{"compound": "Ca2CuH5", "space_group": "I4mm", "method": "r²SCAN", "magnetic moment [μB per atom]": 0.00}
{"compound": "AlB4W2", "space_group": "Immm", "method": "PBE", "magnetic moment [μB per atom]": 0.00}
{"compound": "N13Si10", "space_group": "P-6", "method": "r²SCAN+rVV10", "magnetic moment [μB per atom]": 0.00}
{"compound": "SbPSO7", "space_group": "P1", "method": "r²SCAN+rVV10", "magnetic moment [μB per atom]": 0.00}
{"compound": "B2Se6Sr3", "space_group": "R-3c", "method": "r²SCAN+rVV10", "magnetic moment [μB per atom]": 0.00}
{"compound": "Zn2GeSiAs4", "space_group": "C2", "method": "r²SCAN+rVV10", "magnetic moment [μB per atom]": 0.00}
{"compound": "Cs3HgH4Cl", "space_group": "I4/mcm", "method": "r²SCAN+rVV10", "magnetic moment [μB per atom]": 0.00}
{"compound": "IIn3Te", "space_group": "Cmcm", "method": "r²SCAN+rVV10", "magnetic moment [μB per atom]": 0.00}
{"compound": "KHf2SbO6", "space_group": "R3m", "method": "r²SCAN", "magnetic moment [μB per atom]": 0.00}
{"compound": "Au2BaO8Sr4", "space_group": "I4/mmm", "method": "r²SCAN", "magnetic moment [μB per atom]": 0.00}
{"compound": "NaO3P", "space_group": "P21", "method": "r²SCAN+rVV10", "magnetic moment [μB per atom]": 0.00}
{"compound": "GaSeBr", "space_group": "P3m1", "method": "r²SCAN+rVV10", "magnetic moment [μB per atom]": 0.00}
{"compound": "I2La2Te", "space_group": "P-3m1", "method": "r²SCAN+rVV10", "magnetic moment [μB per atom]": 0.00}
{"compound": "Zr2Nb5Zn", "space_group": "P4mm", "method": "r²SCAN", "magnetic moment [μB per atom]": 0.00}
{"compound": "NaO9Os3", "space_group": "P4/mmm", "method": "r²SCAN", "magnetic moment [μB per atom]": 0.00}
{"compound": "LT-H4Mg2Ni", "method": "r²SCAN+rVV10", "magnetic moment [μB per atom]": 0.00}
{"compound": "B2O6Sr3", "space_group": "R-3c", "method": "r²SCAN", "magnetic moment [μB per atom]": 0.00}
{"compound": "CScTc3", "space_group": "Pm-3m", "method": "r²SCAN", "magnetic moment [μB per atom]": 0.47}
{"compound": "InOBr", "space_group": "Pmmn", "method": "r²SCAN+rVV10", "magnetic moment [μB per atom]": 0.00}
{"compound": "BaPtSe", "space_group": "Cmcm", "method": "HSE06", "magnetic moment [μB per atom]": 0.00}
{"compound": "La2MgO4", "space_group": "P42/ncm", "method": "r²SCAN", "magnetic moment [μB per atom]": 0.00}
{"compound": "KBiS2", "space_group": "P4122", "method": "r²SCAN+rVV10", "magnetic moment [μB per atom]": 0.00}
{"compound": "Bi2I4O13", "space_group": "P212121", "method": "r²SCAN", "magnetic moment [μB per atom]": 0.00}
{"compound": "NiRhSb", "space_group": "P4/nmm", "method": "r²SCAN", "magnetic moment [μB per atom]": 0.00}